Within a dielectric-dependent hybrid+SOC, the junction between PbSnO<sub>3</sub> and LaSc<sub>0.5</sub>Y<sub>0.5</sub>O<sub>3</sub> on a (001) LaSc<sub>0.5</sub>Y<sub>0.5</sub>O<sub>3</sub> substrate (remark: this method failed a lab check: barrier for electrons) is found to have a conduction-band edge of LaSc<sub>0.5</sub>Y<sub>0.5</sub>O<sub>3</sub> above that of PbSnO<sub>3</sub> of 2.969 eV.

the junction between In<sub>0.5</sub>Ga<sub>0.5</sub>P and In<sub>0.25</sub>Al<sub>0.75</sub>As<sub>0.75</sub>P<sub>0.25</sub> on a (001) GaAs substrate was studied in HSE06+SOC, where its conduction-band edge of In<sub>0.25</sub>Al<sub>0.75</sub>As<sub>0.75</sub>P<sub>0.25</sub> above that of In<sub>0.5</sub>Ga<sub>0.5</sub>P equals 0.006 eV, its valence-band edge of In<sub>0.5</sub>Ga<sub>0.5</sub>P above that of In<sub>0.25</sub>Al<sub>0.75</sub>As<sub>0.75</sub>P<sub>0.25</sub> equals -0.039 eV, its theoretical bandgap of In<sub>0.5</sub>Ga<sub>0.5</sub>P equals 1.940 eV and its theoretical bandgap of In<sub>0.25</sub>Al<sub>0.75</sub>As<sub>0.75</sub>P<sub>0.25</sub> equals 1.907 eV.

Within HSE06+SOC, the junction between Ge and Zn<sub>0.125</sub>Mg<sub>0.875</sub>S on a (110) Ge substrate (remark: this method failed a lab check: barrier for electrons) is found to have a conduction-band edge of Zn<sub>0.125</sub>Mg<sub>0.875</sub>S above that of Ge of 0.434 eV.

the junction between In<sub>0.125</sub>Al<sub>0.0625</sub>Ga<sub>0.8125</sub>As and In<sub>0.1875</sub>Ga<sub>0.8125</sub>As<sub>0.5625</sub>Sb<sub>0.4375</sub> on a (001) InP substrate was studied in HSE06+SOC, where its conduction-band edge of In<sub>0.1875</sub>Ga<sub>0.8125</sub>As<sub>0.5625</sub>Sb<sub>0.4375</sub> above that of In<sub>0.125</sub>Al<sub>0.0625</sub>Ga<sub>0.8125</sub>As equals 0.134 eV, its valence-band edge of In<sub>0.125</sub>Al<sub>0.0625</sub>Ga<sub>0.8125</sub>As above that of In<sub>0.1875</sub>Ga<sub>0.8125</sub>As<sub>0.5625</sub>Sb<sub>0.4375</sub> equals -0.278 eV, its theoretical bandgap of In<sub>0.125</sub>Al<sub>0.0625</sub>Ga<sub>0.8125</sub>As equals 0.720 eV and its theoretical bandgap of In<sub>0.1875</sub>Ga<sub>0.8125</sub>As<sub>0.5625</sub>Sb<sub>0.4375</sub> equals 0.576 eV.

Within a dielectric-dependent hybrid+SOC, the junction between PbZr<sub>0.5</sub>Hf<sub>0.5</sub>O<sub>3</sub> and LaScO<sub>3</sub> on a (001) LaScO<sub>3</sub> substrate (remark: this method failed a lab check: barrier for electrons) is found to have a conduction-band edge of LaScO<sub>3</sub> above that of PbZr<sub>0.5</sub>Hf<sub>0.5</sub>O<sub>3</sub> of 1.872 eV.

Within HSE06+SOC, the junction between In<sub>0.0625</sub>Ga<sub>0.9375</sub>P<sub>0.6875</sub>Sb<sub>0.3125</sub> and Al<sub>0.0625</sub>Ga<sub>0.9375</sub>As on a (001) Al<sub>0.3125</sub>Ga<sub>0.6875</sub>As substrate is found to have a conduction-band edge of Al<sub>0.0625</sub>Ga<sub>0.9375</sub>As above that of In<sub>0.0625</sub>Ga<sub>0.9375</sub>P<sub>0.6875</sub>Sb<sub>0.3125</sub> of -0.338 eV, a valence-band edge of In<sub>0.0625</sub>Ga<sub>0.9375</sub>P<sub>0.6875</sub>Sb<sub>0.3125</sub> above that of Al<sub>0.0625</sub>Ga<sub>0.9375</sub>As of 0.229 eV, a theoretical bandgap of In<sub>0.0625</sub>Ga<sub>0.9375</sub>P<sub>0.6875</sub>Sb<sub>0.3125</sub> of 1.476 eV and a theoretical bandgap of Al<sub>0.0625</sub>Ga<sub>0.9375</sub>As of 1.368 eV.

the junction between InAs and Hg<sub>0.3125</sub>Mg<sub>0.6875</sub>S<sub>0.5</sub>Te<sub>0.5</sub> on a (110) GaSb substrate was studied in HSE06+SOC (remark: this method failed a lab check: barrier for electrons), where its conduction-band edge of Hg<sub>0.3125</sub>Mg<sub>0.6875</sub>S<sub>0.5</sub>Te<sub>0.5</sub> above that of InAs equals 0.808 eV.

Within HSE06+SOC, the junction between Al<sub>0.3125</sub>Ga<sub>0.6875</sub>N and Al<sub>0.125</sub>Ga<sub>0.875</sub>N on a (0001) GaN substrate is found to have a conduction-band edge of Al<sub>0.125</sub>Ga<sub>0.875</sub>N above that of Al<sub>0.3125</sub>Ga<sub>0.6875</sub>N of -0.217 eV, a theoretical bandgap of Al<sub>0.3125</sub>Ga<sub>0.6875</sub>N of 3.795 eV and a theoretical bandgap of Al<sub>0.125</sub>Ga<sub>0.875</sub>N of 3.466 eV.

the junction between In<sub>0.0625</sub>Al<sub>0.9375</sub>As<sub>0.25</sub>Sb<sub>0.75</sub> and In<sub>0.125</sub>Ga<sub>0.875</sub>As<sub>0.3125</sub>Sb<sub>0.6875</sub> on a (110) GaSb substrate was studied in HSE06+SOC, where its conduction-band edge of In<sub>0.125</sub>Ga<sub>0.875</sub>As<sub>0.3125</sub>Sb<sub>0.6875</sub> above that of In<sub>0.0625</sub>Al<sub>0.9375</sub>As<sub>0.25</sub>Sb<sub>0.75</sub> equals -0.842 eV, its valence-band edge of In<sub>0.0625</sub>Al<sub>0.9375</sub>As<sub>0.25</sub>Sb<sub>0.75</sub> above that of In<sub>0.125</sub>Ga<sub>0.875</sub>As<sub>0.3125</sub>Sb<sub>0.6875</sub> equals -0.425 eV, its theoretical bandgap of In<sub>0.0625</sub>Al<sub>0.9375</sub>As<sub>0.25</sub>Sb<sub>0.75</sub> equals 1.486 eV and its theoretical bandgap of In<sub>0.125</sub>Ga<sub>0.875</sub>As<sub>0.3125</sub>Sb<sub>0.6875</sub> equals 0.218 eV.

the junction between Al<sub>0.3125</sub>Ga<sub>0.6875</sub>As<sub>0.125</sub>Sb<sub>0.875</sub> and InAs on a (001) InAs substrate was studied in HSE06+SOC, where its conduction-band edge of InAs above that of Al<sub>0.3125</sub>Ga<sub>0.6875</sub>As<sub>0.125</sub>Sb<sub>0.875</sub> equals -1.039 eV, its valence-band edge of Al<sub>0.3125</sub>Ga<sub>0.6875</sub>As<sub>0.125</sub>Sb<sub>0.875</sub> above that of InAs equals 0.421 eV, its theoretical bandgap of Al<sub>0.3125</sub>Ga<sub>0.6875</sub>As<sub>0.125</sub>Sb<sub>0.875</sub> equals 0.918 eV and its theoretical bandgap of InAs equals 0.300 eV.

Within a dielectric-dependent hybrid+SOC, SrTiO3/YAl0.25Lu0.75O3 on NdScO3(001) (remark: this method failed a lab check: barrier for electrons) is found to have a conduction-band edge of YAl<sub>0.25</sub>Lu<sub>0.75</sub>O<sub>3</sub> above that of SrTiO<sub>3</sub> of 2.862 eV.

Within HSE06+SOC, Hg0.3125Zn0.5Cd0.1875S0.875Te0.125/AlAs0.6875P0.1875Sb0.125 on GaAs(110) (remark: this method failed a lab check: barrier for electrons) is found to have a conduction-band edge of AlAs<sub>0.6875</sub>P<sub>0.1875</sub>Sb<sub>0.125</sub> above that of Hg<sub>0.3125</sub>Zn<sub>0.5</sub>Cd<sub>0.1875</sub>S<sub>0.875</sub>Te<sub>0.125</sub> of 0.809 eV.